Simulation summary

WRhPtNi intermetallic (space group I-4m2) by vdW-DF → density of states within about 0.2 eV of the Fermi energy 0.662 states/eV per atom, average band velocity magnitude at E<sub>F</sub> 3.961 10⁵ m/s